CeYNi2Bi2 in P-4m2 by DFT (PBEsol) -> net magnetic moment 0.14 μB/atom
tetragonal NiAl₂Mn₂Co₃ in P-4m2 by DFT (PBEsol) -> net magnetic moment 1.12 μB/atom
W4Mn3 in R-3m, on the lattice of W4Mo3 by DFT (PBEsol) -> net magnetic moment 0.59 μB/atom
tetragonal AlCu₅Mn in P4/mmm, with the lattice vectors of MnAu₅Al by HSE12 -> net magnetic moment 0.00 μB/atom
trigonal Re₂NbSe₂Te₄ in P3m1 by hybrid DFT (HSE06) -> net magnetic moment 0.30 μB/atom
orthorhombic MnB₄ in Immm, 120-degree spiral spin configuration by DFT (PBEsol) -> net magnetic moment 0.00 μB/atom
KReBr6 in R-3 by DFT (r2SCAN) -> net magnetic moment 0.25 μB/atom
CrTa2CN2 in I4/mmm by HISS -> net magnetic moment 0.46 μB/atom
trigonal In₂Co₂AgAu in P3m1 by DFT (PBEsol) -> net magnetic moment 0.25 μB/atom
rhombohedral Cu₆Co in R-3m by DFT-LDA -> net magnetic moment 0.19 μB/atom
CsCoS2 in Immm, -0.75% biaxial strain in the (100) plane by DFT (r2SCAN) -> net magnetic moment 0.92 μB/atom
FeCo4Ga3 in R-3m by MS-B86bl -> net magnetic moment 0.73 μB/atom